Compound, Case, Functional, Remark, Result
the gas-phase reaction SeMe2 → SeMe + Me, -, ωB97M(2)//PBE0-D3(BJ), -, bond dissociation enthalpy at 298 K 266.2 kJ mol⁻¹
gas-phase reaction TeMe(tBu) → TeMe + tBu, -, PBE0-D3(BJ), spin-orbit coupling is treated only roughly, bond dissociation enthalpy at 298 K 185.6 kJ mol⁻¹; reaction entropy at 298 K and 1 bar 182 J/(mol K)
gas-phase reaction Fe(PF3)5 → Fe(PF3)4 + PF3, -, ωB97M-V//PBE0-D3(BJ), this method missed its lab check, bond dissociation enthalpy at 298 K 153.0 kJ mol⁻¹; Gibbs free energy of reaction at 298 K and 1 bar 86 kJ mol⁻¹; Gibbs free energy of reaction at 500 K and 1 bar 41 kJ mol⁻¹; Gibbs free energy of reaction at 700 K and 1 bar -3 kJ mol⁻¹
gas-phase reaction Si3H8 → SiH2(SiH3) + SiH3, -, PBE0-D3(BJ), -, bond dissociation enthalpy at 298 K 305.3 kJ mol⁻¹; reaction entropy at 298 K and 1 bar 166 J/(mol K)
gas-phase reaction Ta(NEt2)5 → Ta(NEt2)4 + NEt2, -, r2SCAN-D4//PBE0-D3(BJ), not checked against measurements, bond dissociation enthalpy at 298 K 247.7 kJ mol⁻¹
gas-phase reaction GaMe2(OH) → GaMe(OH) + Me, -, PBE0-D3(BJ), not checked against measurements, bond dissociation enthalpy at 298 K 301.7 kJ mol⁻¹; reaction entropy at 298 K and 1 bar 153 J/(mol K)
gas-phase reaction RuCpEt(CO)2 → RuEt(CO)2 + Cp, -, ωB97M(2)//PBE0-D3(BJ), not checked against measurements; far from the other functionals, bond dissociation enthalpy at 298 K 415.8 kJ mol⁻¹
gas-phase reaction Pt(MeCp)Me3 → PtMe3 + MeCp, -, PBE0-D3(BJ), not checked against measurements, bond dissociation enthalpy at 298 K 291.8 kJ mol⁻¹; reaction entropy at 298 K and 1 bar 219 J/(mol K)
the gas-phase reaction Mo(OiPr)6 → Mo(OiPr)5 + OiPr, -, PBE0-D3(BJ), not checked against measurements, bond dissociation enthalpy at 298 K 202.5 kJ mol⁻¹; reaction entropy at 298 K and 1 bar 218 J/(mol K)
gas-phase reaction Zn(CF3)Cl → ZnCl + CF3, -, ωB97M-V//PBE0-D3(BJ), this method missed its lab check, bond dissociation enthalpy at 298 K 302.9 kJ mol⁻¹; Gibbs free energy of reaction at 298 K and 1 bar 254 kJ mol⁻¹; Gibbs free energy of reaction at 500 K and 1 bar 220 kJ mol⁻¹; Gibbs free energy of reaction at 700 K and 1 bar 186 kJ mol⁻¹
gas-phase reaction InMe2(NHtBu) → InMe2 + NHtBu, -, CCSD(T)//PBE0-D3(BJ), not checked against measurements, bond dissociation enthalpy at 298 K 301.6 kJ mol⁻¹
gas-phase reaction PdMe2(cod) → PdMe(cod) + Me, "cod: 1,5-cyclooctadiene", r2SCAN-D4//PBE0-D3(BJ), not checked against measurements, bond dissociation enthalpy at 298 K 228.8 kJ mol⁻¹
gas-phase reaction GeMeCl3 → GeMeCl2 + Cl, -, ωB97M-V//PBE0-D3(BJ), -, bond dissociation enthalpy at 298 K 391.0 kJ mol⁻¹; Gibbs free energy of reaction at 298 K and 1 bar 347 kJ mol⁻¹; Gibbs free energy of reaction at 500 K and 1 bar 316 kJ mol⁻¹; Gibbs free energy of reaction at 700 K and 1 bar 286 kJ mol⁻¹
gas-phase reaction BMe2(O2CH) → BMe2 + O2CH, -, ωB97M(2)//PBE0-D3(BJ), not checked against measurements, bond dissociation enthalpy at 298 K 559.9 kJ mol⁻¹
gas-phase reaction TiI3 → TiI2 + I, -, PBE0-D3(BJ), -, bond dissociation enthalpy at 298 K 279.2 kJ mol⁻¹; reaction entropy at 298 K and 1 bar 130 J/(mol K)
gas-phase reaction GaMe2(StBu) → GaMe2 + StBu, -, CCSD(T)//PBE0-D3(BJ), not checked against measurements, bond dissociation enthalpy at 298 K 356.7 kJ mol⁻¹